Compound; Space group; Case; Theory; Remark; Result
NiAsSe; P213; r2SCAN structure; DFT-PBEsol; -; ρ₀ × λ, isotropic constant electron mean free path 15.9 ×10⁻¹⁶ Ω m²
monoclinic Ga2O3; -; Cl_i, in the lowest-lying minimum on its diffusion path; DFT-r2SCAN; "a rival form or path lies close; not checked against measurements"; "relaxation volume in charge state +1 with the Fermi level at the valence band maximum 19.4 Å3; relaxation volume for q = +1, E_F at the CBM 26.6 Å3"
clean Pt(111); -; "C atom (in C9H9O3Ru; bonded to 2 H, C and Ru; C-C 1.44 Å, C-Ru 2.20 Å) of the adsorbed product of the step Ru(dmbd)(CO)3 → C9H9O3Ru* + H* (Ru(dmbd)(CO)3 dissociates at a C-H bond of one of the diene's methyls; dmbd = 2,3-dimethylbutadiene), θ = 0.94 nm⁻²"; RPBE ΔSCF on r2SCAN+rVV10 geometries; "not checked against measurements; the program warned about the relaxation's electronic state; the product may have lower forms"; core-level C 1s binding-energy shift (relative to C bonded to 2 H, C and Ru in gaseous Ru(dmbd)(CO)3, after adding the adsorbate-free surface's work function) -0.85 eV
amorphous In-Ga-Zn-O (In:Ga:Zn = 4:1:1); -; "Zn atom (neighbours O at 1.90, 1.96, 2.03 and 2.16 Å; nearest metal Zn at 3.04 Å; 4.82 Å from the defect) at an O vacancy (charge +1; the missing O was bonded to 2 In and 1 Ga; nearest metals In at 1.5 Å, Ga at 2.6 Å, In at 2.7 Å, Zn at 3.2 Å and In at 4.7 Å)"; LAK on r2SCAN geometries; "not checked against measurements; a learned potential made the glass; the isotropic part lacks core polarization; this form is never the stable one in HSE06"; "Fermi contact term a_iso for ⁶⁷Zn 14.1 MHz; smallest-magnitude principal component of the zinc-67 hyperfine interaction 13.6 MHz; ⁶⁷Zn HFC tensor principal value of intermediate magnitude 13.7 MHz; largest-magnitude principal component of the zinc-67 hyperfine interaction 15.0 MHz"
SiMe3(OMe) adsorbed on hydroxylated anatase TiO2(001), with 4.7 terminal OH per nm²; -; undissociated, 0.78 molecules/nm²; RPA@PBEsol//r2SCAN+rVV10; "not checked against measurements; the real surface's reconstruction is left out"; adsorption energy E_ads (negative = exothermic) -0.72 eV
(111) face of TiN with a full O adlayer, one-third H-capped, occupying the positions of the missing next N layer; -; "surface O atom (bonded to H and 3 Ti; donating an H bond to Br; level with the adsorbate-free surface's top heavy atom) beside reacted HBr (split into Br (with no bond to the surface) and H (on O)), θ = 1.08 nm⁻²"; r2SCAN+rVV10; "an idealized termination; other products may be lower"; "d_O-H 1.06 Å; smallest bond length d(O–Ti) 2.06 Å; largest bond length d(O–Ti) 2.08 Å; H···A contact length of the donated hydrogen bond (A = Br) 1.89 Å"
reaction Ni(CH2CHCH2)(Cp)* + H* → Ni(Cp)* + CH3CHCH2* on Al/Ni-terminated NiAl(110); -; -; harmonic transition-state theory on optB88-vdW//rev-vdW-DF2; "the same calculation in rev-vdW-DF2 missed its lab check on barriers; the path may rise further; only an estimate, as no saddle converged"; "log10 of the forward rate constant in site⁻¹ s⁻¹ at 200 °C and unit coverages 3.5; log10 of the forward rate constant in site⁻¹ s⁻¹ at 300 °C and unit coverages 4.9; log10 of the forward rate constant in site⁻¹ s⁻¹ at 400 °C and unit coverages 5.9; lg(k_rev/s⁻¹) at 300 °C, site-normalised, unit coverages -6.9"
amorphous In-Ga-Zn-O (In:Ga:Zn = 3:1:1); -; "In atom (neighbours O at 2.07, 2.10, 2.10, 2.14 and 2.43 Å; nearest metal Ga at 3.38 Å; 2.8 Å from the defect) at interstitial H (charge +1; as a hydroxyl; nearest metals In at 2.5 Å, In at 2.8 Å, In at 2.9 Å, In at 3.1 Å and In at 3.1 Å)"; r2SCAN ΔSCF; "not checked against measurements; a learned potential made the glass; without the cell's charged background, about 0.2 eV higher per unit of positive charge"; In 3d core-level binding energy shift relative to the In average in the defect-free film 0.54 eV
CuAu-type InGaAs2; -; H_i, In and Ga in alternate (001) planes (the real alloy is mostly random), charge +1, Cs symmetry, local vibrational mode: the highest of 3, mainly a stretch of As-H; PBEsol at r2SCAN's lattice; rough, as the stretch pulls hard on its neighbours; harmonic wavenumber for a supercell of 64 lattice sites with single-k-point sampling 1918 cm^-1
t-ZrO2:Co (P42/nmc) with 6.25% Co on the cation sublattice and 3.12% charge-compensating V_O on the O sublattice; -; relaxed lattice parameters and positions (zero stress), one Zr30Co2O62 SQS, no configurational averaging; r2SCAN+rVV10; -; "cell volume normalized per cation site 33.32 Å3; total spin moment of the supercell, FM-initialized 6 μ_B"
monoclinic HfO2; P21/c; Sn on Hf's site next to interstitial F, charge -3, atom: F with 3 Hf at 2.19 to 2.73 Å, 8 O at 2.33 to 2.82 Å and 1 Sn at 2.52 Å, part of the defect; DFT-r2SCAN; -; F Bader charge q (ground state) -0.81 e
pristine mixed-dimer-terminated GaP(001)-2×4; -; reaction As2(g) → As2* (adsorption of a growth species), surface supercell of 2.36 nm²; r2SCAN+rVV10; "not checked against measurements; a bond of the slab itself opens"; adsorption energy E(surface + adsorbate) − E(surface) − E(free adsorbate) -3.85 eV
InGaZnO4 (amorphous, quench rate = 270 K/ps); -; "O atom (bonded to 3 Zn; to 4 Zn without the defect; 2.69 Å from the defect) at interstitial H (charge +1; as a hydroxyl; nearest metals Zn at 2.3 Å, In at 2.6 Å, Ga at 2.6 Å, Zn at 2.7 Å and In at 3.0 Å)"; DFT-r2SCAN; "not checked against measurements; a learned potential made the glass; without the cell's charged background, about 0.2 eV higher per unit of positive charge; with the core hole its sign may differ"; "initial-state O 1s core-level binding energy shift relative to the O average in the defect-free film -0.38 eV; change in the atom's initial-state O 1s binding energy on introducing the defect -0.82 eV"
gas-phase dissociation SiH(OMe)3 → SiH(OMe)2 + OCH3; -; -; r2SCAN-D4//ωB97X-D3(BJ); not checked against measurements; BDE at 0 K 4.86 eV
the reaction O2* → 2 O* on Ru(0001) precovered with 1.9 (Cp) per nm²; -; 1.59 nm² cell; harmonic transition-state theory on RPBE//rev-vdW-DF2; the saddle is mainly another motion than the bond's breaking; lg(k_rev/s⁻¹) at 300 °C, site-normalised, unit coverages -16.8
the first intermediate in the aqueous cleavage of the Ge-O bond of Ge(OH)3-OGeH3 (a cluster model of GeO2) by HF; -; "3 further explicit waters, etchant at 1 mol/L, associative path; at this point: adduct"; ωB97M-V/SMD//B3LYP-D4; -; "Wiberg bond order between the central Ge and the leaving O 0.57; intrinsic atomic orbital partial charge on the central germanium atom 1.76 e; IAO charge q(O) of the leaving atom -0.89 e; Wiberg bond index of the newly formed Ge–F bond 0.46"
amorphous WO3, OH coverage 4.1 nm⁻² (native WOx model); -; "reaction O-H* + HfCl4 → O-HfCl3* + HCl at a full inhibitor layer of bis(dimethylamino)dimethylsilane (bound by SiMe2(NMe2)2 + 2 H* → SiC4H13N* + C2H7N; 2.0 per nm²), less one molecule per cell,, supercell area of 1.46 nm²"; r2SCAN+rVV10; "not checked against measurements; one patch of a glass that a learned potential made"; "energy of the adsorbed products relative to the separated reactants -2.11 eV; overall reaction energy, separated reactants to separated products -1.66 eV"
the aqueous cleavage of the Si-H bond of Si(AsH2)(SiH3)(OH)-H (a cluster model of silicon with arsenic) by HF2⁻; -; 3 further explicit waters, etchant at 1 mol/L, associative path; r2SCAN-D4/SMD//B3LYP-D4; this method missed its lab check; "Gibbs energy change ΔG for forming the prereaction complex from the separated reactants at 25 °C 11.4 kJ mol⁻¹; first transition-state free energy referenced to the reactants at infinite separation (silicon–fluorine bond formation, 25 °C) 44.0 kJ mol⁻¹; ΔG(INT) vs. separated reactants (adduct, 25 °C) 29.3 kJ mol⁻¹; Gibbs free energy of TS2 (Si–H bond cleavage with H transfer) relative to the separated reactants at 25 °C 40.6 kJ mol⁻¹; G_rel of the product complex (25 °C, reference: infinitely separated reactants) -72.4 kJ mol⁻¹"
NaCl-type GaN with Ge on 6.25% of cation sites, compensated by 2.08% cation-site vacancies; -; relaxed lattice parameters and positions (zero stress), one Ga44Ge3N48 SQS, no configurational averaging; r2SCAN+rVV10; the same calculation in HSE06 missed its lab check; calculated band gap E_g (counting any defect levels) 1.13 eV
monoclinic ZrO2; -; Y_Zr, charge state -1; DFT-r2SCAN; such values missed their lab check, which had only other elements; "defect-induced change in the 3d binding energy of one zirconium atom 3.4 Å from the center of the defect (initial-state model, relative to the perfect crystal) -0.26 eV; initial-state Zr 3d core-level binding energy shift relative to the pristine crystal, averaged over 2 atoms at 3.5 Å from the defect center (lower value of 2 inequivalent site types at that distance) -0.25 eV; initial-state Zr 3d core-level binding energy shift relative to the pristine crystal, averaged over 3 atoms at 3.5 Å from the defect center (higher value of 2 inequivalent site types at that distance) -0.17 eV; defect-induced change in the 3d binding energy of one zirconium atom 3.6 Å from the center of the defect (initial-state model, relative to the perfect crystal) -0.18 eV; defect-induced change in the 3d binding energy of one zirconium atom 3.9 Å from the center of the defect (initial-state model, relative to the perfect crystal) -0.28 eV; defect-induced change in the 3d binding energy of one zirconium atom 4.0 Å from the center of the defect (initial-state model, relative to the perfect crystal) -0.28 eV"
gas-phase dissociative electron attachment e⁻ + Rh(NMe2)3 → Rh(NMe2)2⁻ + NMe2; -; -; B2GP-PLYP-D3(BJ)//ωB97X-D3(BJ); "not checked against measurements; a ground state's spin is unsure"; thermochemical onset at 0 K 1.88 eV
C; Fd-3m; under a constant hydrostatic pressure of 8 GPa, in tension along [100], other stresses relaxed, stress and strain counted from the hydrostatic state; DFT-r2SCAN; -; "lateral strain in the [010] direction at 15% elongation -0.5 %; lateral strain in the [010] direction at 17.5% elongation -0.4 %; lateral strain in the [010] direction at 20% elongation -0.2 %; lateral strain in the [010] direction at 22.5% elongation 0.0 %; lateral strain in the [010] direction at 25% elongation 0.3 %; lateral strain in the [010] direction at 27.5% elongation 0.6 %"
amorphous LaAlO3 with one added K atom; -; q = +1, average of the lowest-energy sites of the cells; DFT-r2SCAN; "this method missed its lab check; a learned potential made the glass"; distance from K to its nearest neighbor 2.59 Å
CH3OH on the (111) surface of rhodium precovered with 3.0 CH2CHCH2 species per nm²; -; A = 1.01 nm²; rev-vdW-DF2; -; "longest intra-adsorbate C-H bond length 1.11 Å; adsorbate C–O bond length 1.43 Å; adsorbate O–H bond length 0.99 Å"
TiBr2 (titanium bromide); P-3m1, no. 164; -; RPBE//rev-vdW-DF2; "has imaginary modes; open d shells are described poorly without a U; only collinear orders in a small cell were searched"; "M_tot per f.u. 1.35 μ_B; highest magnetic moment on any atom 1.16 μ_B"
amorphous In-Ga-Zn-O (In:Ga:Zn = 1:1:4); -; "Zn atom (bonded to 3 O; to 4 O without the defect; 1.78 Å from the defect) at an O vacancy (charge 0; the missing O was bonded to 4 Zn; nearest metals Zn at 1.5 Å, Zn at 1.8 Å, Zn at 1.9 Å, Zn at 2.8 Å and Zn at 3.3 Å)"; LAK on r2SCAN geometries; "such values missed their lab check; a learned potential made the glass; the sign means little, as η is near 1"; C_Q (e²qQ/h) of ⁶⁷Zn -14.0 MHz
gas-phase reaction SbH2(NCO) → SbH2 + NCO; -; -; a collision-limit estimate on ωB97M-V//PBE0-D3(BJ); not checked against measurements; "log10 of an upper bound on the high-pressure rate constant in s⁻¹ at 200 °C -16.2; log10 of an upper bound on the high-pressure rate constant in s⁻¹ at 300 °C -10.3; log10 of an upper bound on the high-pressure rate constant in s⁻¹ at 400 °C -6.2"
gas-phase dissociation MgCp(NHMe)⁻ → Mg(NHMe)⁻ + Cp; -; -; ωB97M-V//ωB97X-D3(BJ); "not checked against measurements; the ion is at best metastable"; E_diss at 0 K 2.41 eV
reaction chain-C6* → CCCCC* + C* on Ni-terminated δ-Ni2Si(100) (axes b < a < c); -; chain-C6: a chain of bare carbon atoms; rev-vdW-DF2; the barrier may be too low, as DFT didn't follow the whole path; "breaking C–C bond length in the transition state 2.12 Å; rigid-slab imaginary frequency at the first-order saddle point, given as a positive number 179 cm^-1; Q_ads^TS (Bader, net) -2.45 e; ZPE correction to the forward barrier -0.05 eV"
amorphous Ta2O5 with 4.7 OH per nm²; -; trichloro(cyclopentadienyl)hafnium adsorbed, 1.27 nm² cell; transition-state theory on ωB97M-V//r2SCAN+rVV10; "not checked against measurements; includes a surface proton's move; one patch of a glass that a learned potential made; the slab has a lower form"; "Arrhenius activation energy of molecular desorption at 250 °C 1.95 eV; log10 of the rate constant for non-dissociative desorption in s⁻¹ at 150 °C -4.4; log10 of the rate constant for non-dissociative desorption in s⁻¹ at 250 °C 0.1; log10 of the rate constant for non-dissociative desorption in s⁻¹ at 350 °C 3.1; log10 of the rate constant for non-dissociative desorption in s⁻¹ at 450 °C 5.2"
ClF3 adsorbed on α-cristobalite SiO2(101) with 4.9 single silanols per nm²; -; coverage 0.61 per nm², reacted: split into OHF2Cl (with OH from the surface, unbound) and F (on Si), 1 Cl-F bond opened; rev-vdW-DF2//r2SCAN+rVV10; "the same calculation in r2SCAN+rVV10 missed its lab check; other products may be lower"; adsorption energy of the reacted state relative to the gas-phase molecule (negative if exothermic) -1.00 eV
single Cu adatom on the Mo(100) surface; -; -; r2SCAN+rVV10; "this method missed its lab check on metal adatoms; the slab's magnetism may be an artefact"; adatom binding energy relative to the free atom (negative = bound) -4.122 eV